DFT results

When BaPd2P2 (space group I4/mmm) (element: Pd) is calculated with r2SCAN, harmonic, the one-dimensional root-mean-square displacement of palladium at 298 K from r2SCAN is 0.165 angstrom.